First-principles data

formula & symmetry & theory & result \\
\hline
Bi2Se4Sn & R-3m & r2SCAN+rVV10 & first moment of the normalized bismuth partial phonon density of states 72 cm-1; first moment of the normalized tin partial phonon density of states 79 cm-1; first moment of the normalized selenium partial phonon density of states 117 cm-1 \\
CaO3Sr2 & Fddd & r²SCAN & first moment of the normalized strontium partial phonon density of states 151 cm-1; first moment of the normalized calcium partial phonon density of states 213 cm-1; first moment of the normalized oxygen partial phonon density of states 313 cm-1 \\
α-NbPd3 & - & r²SCAN & first moment of the normalized niobium partial phonon density of states 153 cm-1; first moment of the normalized palladium partial phonon density of states 148 cm-1 \\
Ba2CrO6Sb & Fm-3m & r2SCAN+U & first moment of the normalized barium partial phonon density of states 124 cm-1; first moment of the normalized chromium partial phonon density of states 273 cm-1; first moment of the normalized antimony partial phonon density of states 244 cm-1; first moment of the normalized oxygen partial phonon density of states 393 cm-1 \\
BeCu2SiTe4 & I-42m & r2SCAN+rVV10 & first moment of the normalized copper partial phonon density of states 140 cm-1; first moment of the normalized beryllium partial phonon density of states 397 cm-1; first moment of the normalized silicon partial phonon density of states 306 cm-1; first moment of the normalized tellurium partial phonon density of states 121 cm-1 \\
Mg3Ta2O8 & Cmce & r²SCAN & first moment of the normalized magnesium partial phonon density of states 319 cm-1; first moment of the normalized tantalum partial phonon density of states 188 cm-1; first moment of the normalized oxygen partial phonon density of states 467 cm-1 \\
cubic zirconium pyrovanadate & Pa-3 & r²SCAN & first moment of the normalized zirconium partial phonon density of states 204 cm-1; first moment of the normalized vanadium partial phonon density of states 432 cm-1; first moment of the normalized oxygen partial phonon density of states 402 cm-1 \\
PdSO4 (palladous sulfate) & P42/m & r²SCAN & first moment of the normalized palladium partial phonon density of states 186 cm-1; first moment of the normalized sulfur partial phonon density of states 662 cm-1; first moment of the normalized oxygen partial phonon density of states 541 cm-1 \\